Computed values

Crystal, Symmetry, System, Functional, Remark, Result
AlN, -, "Na-on-Al substitution, net spin moment: 1 μB for charge -1, 0 μB for charge -2", DFT-HSE06, -, configuration-coordinate difference ΔQ between the q = -1 and q = -2 equilibrium geometries 1.15 amu^½ Å; ΔR_max between charge states -1 and -2 0.12 angstrom
reaction Ni(EtCp)2* → Ni(cyclo[C(CHCH3)CHCHCHCH])(EtCp)* + H* on Ni/Si-terminated NiSi(111) precovered with 1.3 (EtCp) per nm², -, periodic surface cell of 1.54 square nanometres, r²SCAN+rVV10//rev-vdW-DF2, the same calculation in rev-vdW-DF2 missed its lab check on clean surfaces' barriers; any barrier to entering the layer is left out, transition-state energy referenced to the vapor-phase reactant -0.99 eV
In substituted at the Ti position in non-crystalline Ti38B25N37, -, average over sites, PBEsol on r²SCAN geometries, not checked against measurements; a learned potential made the glass; only 1 site gave a value; sites were chosen for an easy hop of the host's atom, "binding energy of the solute–V_Ti pair at neighbouring sites (positive = bound) -0.08 eV; vacancy-assisted diffusion activation energy measured from the Ti self-diffusion value (difference of migration barriers, less the binding to the vacancy) -1.50 eV"
bixbyite In2O3, Ia-3, "interstitial F paired with a Zr-on-In substitution, charge +1, spin 1/2, on the In site with 6 O at a mean 2.19 Å, about C1 symmetry, nucleus: O with 4 In at 2.13 to 2.23 Å, 2.62 Å from the atom with the most spin", PBEsol on HSE06 geometries, "a lower, rearranged state exists", ¹⁷O isotropic hyperfine coupling constant -8.68 MHz; uniaxial hyperfine constant b of the oxygen-17 nucleus (A∥ = a + 2b) -21.5 MHz; e²qQ/h for ¹⁷O -0.63 MHz; N↑ − N↓ in the atom's Voronoi cell 0.135 electrons
m-ZrO2(-111) fluorinated to 18.0 F per nm², -, "ligand transfer F* + AlCl(CH3)2 → Cl* + AlF(CH3)2, which hands Cl to a top Zr atom (originally bonded to 5 F and 3 O; already with 1 Cl in place of as many F), in-plane supercell area: 1.33 nm2", HSE06-D3(BJ)//r²SCAN+rVV10, "r2SCAN+rVV10 missed its lab check on barriers; a lower path may exist; a more strongly bound state lies off this path; the ligand ends on another atom; the starting surface has a lower form; the surface is metastable, as it has a lower form", overall barrier including desorption (largest rise from any state to a later one) 1.61 eV
beta-N4Si3, -, "interstitial H paired with a C-on-N substitution, N site, CN = 3 (Si), d_avg = 1.74 Å, M = 1 μB (q = -1), 0 μB (q = -2), metastable at q = -2", HISS, one charge is never the lowest (negative U); the pair isn't bound at some charges, configuration-coordinate difference ΔQ between the q = -1 and q = -2 equilibrium geometries 2.55 amu^½ Å; ΔR_max between charge states -1 and -2 0.27 angstrom
amorphous In-Ga-Zn oxide (In:Ga:Zn = 3:2:1), -, "Ga atom (bonded to 4 O; to 5 O without the defect; 2.22 Å from the defect) at an O vacancy (charge +2; the missing O was bonded to 1 In and 2 Ga; nearest metals In at 1.9 Å, Ga at 2.2 Å, Ga at 2.7 Å, Ga at 3.4 Å and Ga at 3.5 Å)", DFT-r2SCAN, "not checked against measurements; a learned potential made the glass; includes a lasting rearrangement of the glass; without the cell's charged background, about 0.2 eV higher per unit of positive charge; with the core hole its sign may differ", Ga 1s BE shift (initial state only) vs. mean Ga BE of the defect-free film 0.05 eV; initial-state Ga 1s core-level binding energy shift relative to the same atom in the defect-free structure 0.35 eV
Si, -, "interstitial N paired with substitutional Se, minimum-energy configuration at every charge state", DFT-HSE06, -, "lowest principal value of the elastic dipole tensor for q = +1, EF = E_VBM (positive = expansive) 2.8 eV; middle principal elastic dipole moment at charge +1, Fermi level at VBM (sign convention: positive expands the crystal) 4.3 eV; elastic dipole tensor, max. principal value (q = +1, EF at VBM, > 0 for expansion) 20.3 eV"
HBr on alpha-Al2O3(0001) bearing 5.1 singly coordinated OH and 5.1 bridging OH per nm², -, "coverage 0.73 × 10¹⁴ cm⁻², molecular state", RPBE-D3//r²SCAN+rVV10, "not checked against measurements; at best metastable, as a reacted form is lower in r2SCAN+rVV10", binding energy to the surface (negative if bound) -0.26 eV
adsorbed (CH3)3CNH2 on Mo(110) with preadsorbed C6H6 at 1.7 per nm², -, periodic surface cell of 1.75 square nanometres, optB88-vdW//rev-vdW-DF2, the same calculation in rev-vdW-DF2 missed its lab check on clean surfaces, ΔE_ads (negative for stable adsorption) -1.27 eV
Ir thermal ALD (Ir(MeCp)(CHD)/purge/O3/purge/H2/purge) on Ir(211), -, "doses: 10 Pa for 2 s then 100 Pa for 10 s then 100 Pa for 10 s, with 5 s purges, chd: 1,3-cyclohexadiene", a mean-field microkinetic model on rev-vdW-DF2 (worse than guessing on published processes), "this model missed its lab check; every site acts as a step edge in the model; the precursor already loosens a ligand as it lands; the model has no sink for the precursor's carbon, so any that stays limits growth; the precursor may go on decomposing, so the real window may end far lower; the film may be impure; by-products leave only because the model's crowding weakens their binding; near this end, the outcome rests on a by-product's vapour pressure, which is very unsure; near this end, growth that counts as self-limited may still rise with the dose", "ALD window lower temperature limit, 50–400 °C scan 350 °C"
Ga3AlP4, P-43m, "O on P's site, an ordered alloy", DD-RSH-CAM, a charge may not be stable; this method missed its lab check on levels, "ZPL position for hole capture by a center of charge 0 1.52 eV; reorganization energy for hole capture by the q = 0 defect 0.45 eV; average phonon energy ⟨ħω⟩ for hole trapping at a defect of charge 0 31 meV; HR factor S, lower limit (h⁺ capture, charge state 0) 14.6; classical nonradiative hole-trapping barrier (defect charge 0 before capture) 0.63 eV; peak emission energy Eem for hole capture at charge 0 (if radiative) 1.07 eV"
Ru segregant at the N-terminated Mo(110)/WC-type TaN(0001) coincidence interface, -, "1 solute per 1.05 nm², 15:14 surface unit cell match, twist angle 0.4°, TaN strain 1.4% and -0.7%", DFT-r2SCAN, "this method missed its lab check; an idealized interface, with no sites tried inside the TaN; the fracture surfaces are metastable", "Rice-Wang ΔW_sep per solute, solute retained on the cleaved Mo surface (< 0 embrittling) -0.37 eV; solute-induced change in work of separation, with the solute on the Mo side after fracture -0.06 J m⁻²"
third transition state for cleavage of the Si–N bond in the SiCN cluster model SiF3-N(CH3)SiH3 by HF2⁻ in aqueous solution, -, "3 further explicit waters, etchant at 1 mol/L, associative path; at this point: Si-O forms", ωB97M-V/SMD//B3LYP-D4, -, Wiberg bond order (WBO) of the silicon–nitrogen bond to the leaving group 0.48; q_IAO(central Si) 2.03 e; IAO atomic charge on the departing N atom -0.81 e; Wiberg bond index of the forming Si–O bond 0.05
isolated Pd adatom on Rh(100), -, -, RPBE, the same calculation in r2SCAN+rVV10 missed its lab check on barriers, activation energy for adatom hopping along the easiest direction 0.663 eV
H/In0.5Ga0.5P(001)-2×2, -, "band of the P-Zn stretch of Zn bonded to C and P (mixed with the motion of the slab's own bonds; one mode per cell) at the reacting site after the step Zn(CH3)2(g) + H* → ZnCH3* + CH4(g) (at a surface P atom; with one H on each dimer), slab model with a cell area of 1.3 nm²", r²SCAN+rVV10, the product may have lower forms, harm. freq. 387 1/cm; harmonic vibrational frequency upon H-to-D isotopic substitution 383 1/cm